| Compound | Space group | Method | Remark | Energy of mixing from MgZnSe2 and MgZnS2 in the I-42d structure [meV/atom] |
|---|---|---|---|---|
| Mg2Zn2Se3S | C2, monoclinic | LDA | doubtful: it includes the strain energy of another functional's geometry | 3.703 |